{"formula": "Ru", "sg": "P63/mmc", "case": "Ni on Ru's site at the coherent twin boundary on (10-11)", "xc": "DFT (r2SCAN)", "remark": "not checked against measurements", "segregation energy at the smaller site in the fault plane (negative = bound) [eV]": -0.416}
{"formula": "Pt", "sg": "Fm-3m", "case": "Li substituting for Pt at an intrinsic stacking fault (ISF) on (111)", "xc": "RPBE on r2SCAN geometries", "remark": "not checked against measurements", "E_seg at the site nearest the fault plane, negative for binding [eV]": 0.025, "segregation energy at the lowest-energy site near the fault (negative = bound) [eV]": -0.043}
{"formula": "NiAl", "sg": "Pm-3m", "case": "Cu on Al's site at the antiphase boundary on (110), with a shift of 1/2[1-11], after sliding sideways from the ideal structure", "xc": "DFT (r2SCAN)", "remark": "not checked against measurements", "E_seg at the site nearest the fault plane, negative for binding [eV]": -0.137}
{"formula": "Nb", "sg": "Im-3m", "case": "substitutional S solute on the Nb site at a coherent (112) twin boundary, translated along the interface relative to the ideal geometry", "xc": "RPBE on r2SCAN geometries", "remark": "not checked against measurements; a lower structure may be missing", "E_seg at the site nearest the fault plane, negative for binding [eV]": -0.210, "segregation energy at the lowest-energy site near the fault (negative = bound) [eV]": -0.325}
{"formula": "oxygen substituting for a single silicon atom 0.6 Å beneath the nickel-terminated (100) surface of delta-Ni2Si", "case": "lattice constants ordered b < a < c", "xc": "RPBE on rescaled rev-vdW-DF2 geometries", "remark": "the same calculation in rev-vdW-DF2 missed its lab check on pure metals", "E_segr from a like site at 3.5 Å depth to this site (negative if exothermic) [eV]": -1.72}
{"formula": "N substituting for one Si atom in the topmost atomic layer of Si-terminated C54 TiSi2(111)", "case": "lattice constants ordered a < b < c, nitrogen displaced from the site upon relaxation", "xc": "RPBE on rescaled rev-vdW-DF2 geometries", "remark": "the same calculation in rev-vdW-DF2 missed its lab check on pure metals; the clean surface is partly reconstructed; reference state: metastable, as a structure with a displaced host atom lies lower", "E_segr from a like site at 4.4 Å depth to this site (negative if exothermic) [eV]": -2.10}
{"formula": "CoSi(100) slab with one Mg atom substituted at the Co site 0.9 Å below its Co/Si-terminated surface", "case": "Mg shifts off the site during geometry optimization", "xc": "rev-vdW-DF2", "remark": "this method missed its lab check on pure metals", "E_segr from a like site at 4.3 Å depth to this site (negative if exothermic) [eV]": -1.68}
{"formula": "W", "sg": "Im-3m", "case": "W-site Mg at the energy barrier top for 1/2[1-11] shear on (110)", "xc": "DFT (r2SCAN)", "remark": "not checked against measurements; the reference site may not be converged", "E_seg at the site nearest the fault plane, negative for binding [eV]": -0.542, "Δγ per 1% of sites (dilute random solution estimate) [mJ/m²]": -20.3}
{"formula": "Ir", "sg": "Fm-3m", "case": "Y substituting for Ir at an intrinsic stacking fault (ISF) on (111)", "xc": "RPBE on r2SCAN geometries", "remark": "not checked against measurements", "E_seg at the site nearest the fault plane, negative for binding [eV]": -0.388}
{"formula": "Ta", "sg": "Im-3m", "case": "Ta-site Au at the energy barrier top for 1/2[1-11] shear on (110)", "xc": "RPBE on r2SCAN geometries", "remark": "not checked against measurements", "E_seg at the site nearest the fault plane, negative for binding [eV]": 0.084, "segregation energy at the lowest-energy site near the fault (negative = bound) [eV]": 0.049}
{"formula": "GaAs", "sg": "F-43m", "case": "arsenic vacancy at an extrinsic (111) stacking fault, in the q = +1 charge state", "xc": "PBEsol on rescaled r2SCAN geometries (VASP)", "remark": "not checked against measurements; uncertain by about 0.005 eV from the potential step across the fault", "dopant segregation energy at the site closest to the fault plane, taken from the side of the polar fault with the lower dopant energy, negative values meaning segregation is favored [eV]": -0.034, "minimum segregation energy over sites near the planar fault, for the side of the polar fault on which the defect has the lower energy, negative if bound to the fault [eV]": -0.049}
{"formula": "SiC", "sg": "F-43m", "case": "N substituting for Si at an intrinsic stacking fault (ISF) on (111), in the q = +1 charge state", "xc": "r2SCAN (VASP)", "remark": "not checked against measurements; uncertain by about 0.01 eV from the potential step across the fault", "dopant segregation energy at the site closest to the fault plane, taken from the side of the polar fault with the lower dopant energy, negative values meaning segregation is favored [eV]": 0.141, "minimum segregation energy over sites near the planar fault, for the side of the polar fault on which the defect has the lower energy, negative if bound to the fault [eV]": 0.002}
{"formula": "GaN", "sg": "P63mc", "case": "Zn_Ga at the ESF on the (0001) plane, in the q = -1 charge state", "xc": "DFT (r2SCAN)", "remark": "not checked against measurements", "dopant segregation energy at the site closest to the fault plane, taken from the side of the polar fault with the lower dopant energy, negative values meaning segregation is favored [eV]": 0.176, "minimum segregation energy over sites near the planar fault, for the side of the polar fault on which the defect has the lower energy, negative if bound to the fault [eV]": 0.006}
{"formula": "Cu", "sg": "Fm-3m", "case": "Mo substituting for Cu at an intrinsic stacking fault (ISF) on (111)", "xc": "DFT (r2SCAN)", "remark": "not checked against measurements", "E_seg at the site nearest the fault plane, negative for binding [eV]": 0.066, "segregation energy at the lowest-energy site near the fault (negative = bound) [eV]": -0.015}
{"formula": "CdS", "sg": "P63mc", "case": "Mn_Cd at the (0001) I2 stacking fault, in the q = 0 charge state", "xc": "PBEsol on r2SCAN geometries", "remark": "not checked against measurements", "E_seg at the site nearest the fault plane, negative for binding [eV]": 0.003, "segregation energy at the lowest-energy site near the fault (negative = bound) [eV]": 0.001}
{"formula": "Al", "sg": "Fm-3m", "case": "Os on Al's site at the coherent twin boundary on (111)", "xc": "RPBE on rescaled r2SCAN geometries (VASP)", "remark": "not checked against measurements; the reference site may not be converged", "E_seg at the site nearest the fault plane, negative for binding [eV]": 0.004, "segregation energy at the lowest-energy site near the fault (negative = bound) [eV]": -0.016}